Computed values

ordered CaZn2In0.5Al1.5 [P-4m2] / r2SCAN meta-GGA / real part ε1 of the complex permittivity for 633 nm light 4.3 / imaginary part of the dielectric constant at a wavelength of 633 nm 21